Computed values

r²SCAN+rVV10 run on rubidium lithium niobium chloride (RbLiNbCl6) in P-31c finished: volume = 28.6 Å³ per atom
r²SCAN+U+rVV10 run on potassium iron tin chloride (K2FeSnCl6) in P-1 finished: volume = 27.0 Å³ per atom
DFT (r2SCAN) run on Y3Mg4Ag intermetallic in P4/mmm finished: volume = 25.2 Å³ per atom
DFT (r2SCAN) run on LiPd6Bi intermetallic in P4/mmm finished: volume = 15.8 Å³ per atom